## intermetallic Ag₅Cu₃ in I4mm, tetragonal, (1 0 0) face, d_slab = 3.9 Å
WC results
work function: 4.47 eV

## intermetallic SrLa₂, (110) thin film, approximately 8 Å thick, with Ca on the outermost Sr sites
HSE06 hybrid DFT results
work function: 2.84 eV